Simulation summary

DD-r2SCAN run on HfZrO4 (space group Pc), Ta replacing Hf neighboring Sc replacing Hf, ordered alloy, ground-state structure in each charge state (remark: not checked against measurements) finished: relaxation volume (charge 0) = -3.1 Å³, slope of the formation energy with tensile biaxial strain in the (001) plane (charge 0) = 63 meV/%, slope of the formation energy with tensile strain under uniaxial stress along [100] (charge 0) = 14 meV/%
r2SCAN meta-GGA run on ZrC (space group Fm-3m), fluorine trapped by the carbon vacancy, F adjacent to 6 Zr (remark: rough, from a coarse k-mesh) finished: relaxation volume = 2.1 Å³
HSE06 hybrid DFT run on monoclinic ZrO2 (space group P21/c), Al replacing Zr neighboring Al replacing Zr, ground-state configuration in each charge state (remark: not checked against measurements) finished: relaxation volume (charge 0) = -8.8 Å³, slope of the formation energy with tensile biaxial strain in the (001) plane (charge 0) = 363 meV/%, slope of the formation energy with tensile strain under uniaxial stress along [100] (charge 0) = 78 meV/%
HSE06 hybrid DFT run on C-type Sc2O3, Zr replacing Sc neighboring N replacing O, ground-state configuration in each charge state (remark: not checked against measurements) finished: relaxation volume (charge +1, Fermi level at the valence band top) = 4.1 Å³, relaxation volume (charge +1, Fermi level at the conduction band bottom) = 5.4 Å³
r2SCAN meta-GGA run on ZrSiO4 (space group I41/amd), interstitial Cu, in the lowest form on its migration path (remark: not checked against measurements) finished: relaxation volume (charge +2, Fermi level at the valence band top) = 8.3 Å³, relaxation volume (charge +2, Fermi level at the conduction band bottom) = 17.1 Å³
HSEsol run on rutile GeO2 (space group P42/mnm), Ga replacing Ge neighboring Al replacing Ge, ground-state configuration in each charge state (remark: not checked against measurements) finished: relaxation volume (charge -1, Fermi level at the valence band top) = 3.0 Å³, relaxation volume (charge -1, Fermi level at the conduction band bottom) = -5.3 Å³
r2SCAN meta-GGA run on HfSiO4 (space group I41/amd), missing O atom neighboring N replacing O, ground-state configuration in each charge state (remark: not checked against measurements) finished: relaxation volume (charge +1, Fermi level at the valence band top) = 2.3 Å³, relaxation volume (charge +1, Fermi level at the conduction band bottom) = 6.3 Å³, slope of the formation energy with tensile biaxial strain in the (001) plane (charge +1, Fermi level at the valence band top) = -53 meV/%, slope of the formation energy with tensile strain under uniaxial stress along [100] (charge +1, Fermi level at the valence band top, minimum over orientations) = -82 meV/%, slope of the formation energy with tensile strain under uniaxial stress along [100] (charge +1, Fermi level at the valence band top, maximum over orientations) = 32 meV/%
r2SCAN meta-GGA run on TiAlN2 (space group I41/amd), P(i) migration, minimum-energy state with P replacing and expelling an N atom, at the highest saddle for diffusion within the (001) plane, 2 N and 1 Al around P, displaced host Al (remark: rough, from a coarse k-mesh) finished: relaxation volume = 22.4 Å³
HSE06 hybrid DFT run on Si, Pt substitutional neighboring an In substitutional, ground-state configuration in each charge state (remark: the spin is unsure) finished: relaxation volume (charge -1, Fermi level at the valence band top) = 9.2 Å³, relaxation volume (charge -1, Fermi level at the conduction band bottom) = 12.0 Å³, slope of the formation energy with tensile biaxial strain in the (001) plane (charge -1, Fermi level at the valence band top, minimum over orientations) = -147 meV/%, slope of the formation energy with tensile biaxial strain in the (001) plane (charge -1, Fermi level at the valence band top, maximum over orientations) = -32 meV/%, slope of the formation energy with tensile strain under uniaxial stress along [110] (charge -1, Fermi level at the valence band top, minimum over orientations) = -168 meV/%, slope of the formation energy with tensile strain under uniaxial stress along [110] (charge -1, Fermi level at the valence band top, maximum over orientations) = 30 meV/%
HSE06 hybrid DFT run on GaN, S replacing N neighboring Be replacing Ga, ground-state configuration in each charge state (remark: not checked against measurements) finished: relaxation volume (charge 0) = 4.4 Å³, slope of the formation energy with tensile biaxial strain in the (001) plane (charge 0) = -86 meV/%, slope of the formation energy with tensile strain under uniaxial stress along [100] (charge 0, minimum over orientations) = -39 meV/%, slope of the formation energy with tensile strain under uniaxial stress along [100] (charge 0, maximum over orientations) = -9 meV/%
r2SCAN meta-GGA run on sinoite (Si2N2O), missing N atom neighboring C replacing N, minimum-energy geometry along the jump path (remark: a rival form or path lies close; not checked against measurements) finished: relaxation volume (charge 0) = 1.8 Å³
r2SCAN meta-GGA run on cuprite (Cu2O), Zn replacing Cu neighboring Zn replacing Cu, ground-state configuration in each charge state (remark: the pair may not be bound; not checked against measurements) finished: relaxation volume (charge +2, Fermi level at the valence band top) = 1.9 Å³, relaxation volume (charge +2, Fermi level at the conduction band bottom) = 7.8 Å³, slope of the formation energy with tensile biaxial strain in the (001) plane (charge +2, Fermi level at the valence band top, minimum over orientations) = -25 meV/%, slope of the formation energy with tensile biaxial strain in the (001) plane (charge +2, Fermi level at the valence band top, maximum over orientations) = 7 meV/%, slope of the formation energy with tensile strain under uniaxial stress along [110] (charge +2, Fermi level at the valence band top, minimum over orientations) = -7 meV/%, slope of the formation energy with tensile strain under uniaxial stress along [110] (charge +2, Fermi level at the valence band top, maximum over orientations) = 1 meV/%
HSE06 hybrid DFT run on m-HfO2, Ta replacing Hf neighboring C replacing O, ground-state configuration in each charge state (remark: not checked against measurements) finished: relaxation volume (charge -2, Fermi level at the valence band top) = 5.3 Å³, relaxation volume (charge -2, Fermi level at the conduction band bottom) = 5.2 Å³
r2SCAN meta-GGA run on GaAs, interstitial Cl atom, minimum-energy geometry along the jump path (remark: this method missed its lab check) finished: relaxation volume (charge -1, Fermi level at the valence band top) = 26.4 Å³, relaxation volume (charge -1, Fermi level at the conduction band bottom) = 8.6 Å³
r2SCAN meta-GGA run on ZnO, interstitial H atom neighboring Ag replacing Zn, ground-state configuration in each charge state (remark: not checked against measurements) finished: relaxation volume (charge +1, Fermi level at the valence band top) = 13.2 Å³, relaxation volume (charge +1, Fermi level at the conduction band bottom) = 14.9 Å³, slope of the formation energy with tensile biaxial strain in the (001) plane (charge +1, Fermi level at the valence band top) = -203 meV/%, slope of the formation energy with tensile strain under uniaxial stress along [100] (charge +1, Fermi level at the valence band top, minimum over orientations) = -69 meV/%, slope of the formation energy with tensile strain under uniaxial stress along [100] (charge +1, Fermi level at the valence band top, maximum over orientations) = -46 meV/%
DFT (PBEsol) run on rock-salt TaC, Li replacing Ta (remark: not checked against measurements) finished: relaxation volume = -1.9 Å³, slope of the formation energy with tensile biaxial strain in the (001) plane = 68 meV/%, slope of the formation energy with tensile strain under uniaxial stress along [100] = 29 meV/%
r2SCAN meta-GGA run on zinc-blende SiGe, Au replacing Si, ordered alloy, ground-state structure in each charge state (remark: the spin is unsure; not checked against measurements) finished: relaxation volume (charge +1, Fermi level at the valence band top) = 5.4 Å³, relaxation volume (charge +1, Fermi level at the conduction band bottom) = 2.6 Å³, slope of the formation energy with tensile biaxial strain in the (001) plane (charge +1, Fermi level at the valence band top, minimum over orientations) = -109 meV/%, slope of the formation energy with tensile biaxial strain in the (001) plane (charge +1, Fermi level at the valence band top, maximum over orientations) = 108 meV/%, slope of the formation energy with tensile strain under uniaxial stress along [110] (charge +1, Fermi level at the valence band top, minimum over orientations) = -53 meV/%, slope of the formation energy with tensile strain under uniaxial stress along [110] (charge +1, Fermi level at the valence band top, maximum over orientations) = 52 meV/%
HSE06 hybrid DFT run on hexagonal La2O3 (space group P-3m1), Sc on La's site next to a vacancy of La, in the lowest form on its migration path (remark: a rival form or path lies close; not checked against measurements) finished: relaxation volume (charge -3, Fermi level at the valence band top) = 3.5 Å³, relaxation volume (charge -3, Fermi level at the conduction band bottom) = 1.0 Å³
r2SCAN meta-GGA run on WSi2 (space group I4/mmm), P(i) migration, phosphorus kicking out lattice Si, highest saddle for diffusion in the [001] direction, P next to 2 Si and 2 W (remark: rough, from a coarse k-mesh) finished: relaxation volume = 24.9 Å³
HSE06 hybrid DFT run on c-BN, Mg replacing B neighboring C replacing B, ground-state configuration in each charge state (remark: not checked against measurements) finished: relaxation volume (charge +1, Fermi level at the valence band top) = 8.5 Å³, relaxation volume (charge +1, Fermi level at the conduction band bottom) = 9.0 Å³, slope of the formation energy with tensile biaxial strain in the (001) plane (charge +1, Fermi level at the valence band top, minimum over orientations) = -374 meV/%, slope of the formation energy with tensile biaxial strain in the (001) plane (charge +1, Fermi level at the valence band top, maximum over orientations) = -312 meV/%, slope of the formation energy with tensile strain under uniaxial stress along [110] (charge +1, Fermi level at the valence band top, minimum over orientations) = -197 meV/%, slope of the formation energy with tensile strain under uniaxial stress along [110] (charge +1, Fermi level at the valence band top, maximum over orientations) = -146 meV/%
DD-r2SCAN run on wurtzite BeO, interstitial H atom neighboring Li replacing Be, ground-state configuration in each charge state (remark: not checked against measurements) finished: relaxation volume (charge 0) = 6.7 Å³, slope of the formation energy with tensile biaxial strain in the (001) plane (charge 0) = -186 meV/%, slope of the formation energy with tensile strain under uniaxial stress along [100] (charge 0, minimum over orientations) = -74 meV/%, slope of the formation energy with tensile strain under uniaxial stress along [100] (charge 0, maximum over orientations) = -68 meV/%
HSEsol run on rhombohedral LaAlO3 (space group R-3c), interstitial H atom neighboring Sr replacing La, ground-state configuration in each charge state (remark: rough, as the host's stress is far from linear; depends on the cell's size; not checked against measurements) finished: relaxation volume (charge +1, Fermi level at the valence band top) = 3.9 Å³, relaxation volume (charge +1, Fermi level at the conduction band bottom) = 2.2 Å³
HSE06 hybrid DFT run on alpha-quartz SiO2 (space group P3221), interstitial Cu atom neighboring Ga replacing Si, ground-state configuration in each charge state (remark: not checked against measurements) finished: relaxation volume (charge +1, Fermi level at the valence band top) = 14.1 Å³, relaxation volume (charge +1, Fermi level at the conduction band bottom) = 30.9 Å³
r2SCAN meta-GGA run on CuAu-I ordered InGaAs2, Zn replacing Ga, ordered alloy, ground-state structure in each charge state (remark: not checked against measurements) finished: relaxation volume (charge -1, Fermi level at the valence band top) = -1.6 Å³, relaxation volume (charge -1, Fermi level at the conduction band bottom) = -17.0 Å³, slope of the formation energy with tensile biaxial strain in the (001) plane (charge -1, Fermi level at the valence band top) = 34 meV/%, slope of the formation energy with tensile strain under uniaxial stress along [100] of the tetragonal cell (charge -1, Fermi level at the valence band top) = 17 meV/%
r2SCAN meta-GGA run on AlN, Zr replacing Al neighboring Hf replacing Al, ground-state configuration in each charge state (remark: not checked against measurements) finished: relaxation volume (charge -1, Fermi level at the valence band top) = 18.7 Å³, relaxation volume (charge -1, Fermi level at the conduction band bottom) = 12.0 Å³, slope of the formation energy with tensile biaxial strain in the (001) plane (charge -1, Fermi level at the valence band top) = -645 meV/%, slope of the formation energy with tensile strain under uniaxial stress along [100] (charge -1, Fermi level at the valence band top, minimum over orientations) = -258 meV/%, slope of the formation energy with tensile strain under uniaxial stress along [100] (charge -1, Fermi level at the valence band top, maximum over orientations) = -216 meV/%
DD-r2SCAN run on cubic CaF2, missing F atom neighboring Y replacing Ca, ground-state configuration in each charge state (remark: not checked against measurements) finished: relaxation volume (charge -1, Fermi level at the valence band top) = 9.2 Å³, relaxation volume (charge -1, Fermi level at the conduction band bottom) = -2.2 Å³
HSE06 hybrid DFT run on sapphire (Al2O3), Ga replacing Al neighboring C replacing Al, ground-state configuration in each charge state (remark: not checked against measurements) finished: relaxation volume (charge +2, Fermi level at the valence band top) = 6.5 Å³, relaxation volume (charge +2, Fermi level at the conduction band bottom) = 23.0 Å³
DD-r2SCAN run on ZnSe, missing Se atom neighboring Li replacing Zn, ground-state configuration in each charge state (remark: not checked against measurements) finished: relaxation volume (charge +1, Fermi level at the valence band top) = 17.5 Å³, relaxation volume (charge +1, Fermi level at the conduction band bottom) = 28.7 Å³, slope of the formation energy with tensile biaxial strain in the (001) plane (charge +1, Fermi level at the valence band top) = -60 meV/%, slope of the formation energy with tensile strain under uniaxial stress along [110] (charge +1, Fermi level at the valence band top, minimum over orientations) = -39 meV/%, slope of the formation energy with tensile strain under uniaxial stress along [110] (charge +1, Fermi level at the valence band top, maximum over orientations) = -22 meV/%
HSE06 hybrid DFT run on cubic In2O3, Mo replacing In neighboring Al replacing In, ground-state configuration in each charge state (remark: not checked against measurements) finished: relaxation volume (charge +1, Fermi level at the valence band top) = -15.5 Å³, relaxation volume (charge +1, Fermi level at the conduction band bottom) = -9.6 Å³
r2SCAN meta-GGA run on MoN (space group Pnma), helium trapped by the molybdenum vacancy, 6 N and 4 Mo around the helium atom (remark: rough, from a coarse k-mesh) finished: relaxation volume = -2.7 Å³
r2SCAN meta-GGA run on MoP (space group P-6m2), nitrogen trapped by the phosphorus vacancy, N adjacent to 6 Mo (remark: rough, from a coarse k-mesh) finished: relaxation volume = -8.1 Å³
r2SCAN meta-GGA run on IrO2 (space group P42/mnm), S(i) migration, equilibrium configuration S replacing O (host O ejected), highest transition state on the [001] path, S with 3 O and 2 Ir nearest neighbours (remark: rough, from a coarse k-mesh) finished: relaxation volume = 9.4 Å³